When the etch step (*Si)2(*SiH)SiH + H2O2(g) → (*Si)(*SiH)SiH(OH) + *Si(OH) (H2O2 breaking the Si-Si back bond; doped with P; P in place of a subsurface Si, two bonds from the site) on dimerized Si(100)-(2×1) with one terminal Si-H bond per dimer atom (1.18 nm² surface cell) is calculated with HSE06-D3(BJ)//r²SCAN+rVV10 (remark: a state is metallic, and so sensitive to the k-mesh; for very heavy doping, and the dopant's effect is uncertain by about 0.1 eV; its electronic state is in doubt; its k-points omit Γ, so the gap may be too wide), the computed post-step slab gap (thin slab, incl. surface states, free of gaseous products) is 0.11 eV, the highest occupied energy level of the slab relative to vacuum after the reaction step and removal of any gaseous product is -3.22 eV and the position of the slab's lowest empty electronic level after the step and loss of any gaseous product (vacuum level set to zero) is -3.11 eV. When the reaction Sn-O-H* + InMe3 → Sn-O-InMe2* + CH4 (next cycle's ligand exchange; following O-H* + SnCl4 → O-SnCl3* + HCl and then O-SnCl3* + H2O → O-SnCl2(OH)* + HCl and then O-SnCl2(OH)* + H2O → O-SnCl(OH)2* + HCl and then O-SnCl(OH)2* + H2O → O-Sn(OH)3* + HCl; the grafted Sn is bonded to one O and one OH of the surface) on (101)-oriented alpha-cristobalite SiO2 with a silanol number of 4.9 OH/nm2 (all single silanols) (1.63 nm² supercell) is calculated with HSE06-D3(BJ)//r²SCAN+rVV10 (remark: other bonds change too; the starting surface has a lower form), the computed gap between the highest occupied and lowest unoccupied levels of the thin slab at the transition state (surface states included) is 4.68 eV, the computed gap between the highest occupied and lowest unoccupied levels of the reacted thin slab (surface states included, any gaseous product removed) is 4.54 eV, the highest occupied level of the slab relative to the vacuum level after the reaction and removal of any gaseous product is -7.25 eV and the slab ε_LUMO referenced to the vacuum level (after the step, any evolved gas removed) is -2.71 eV.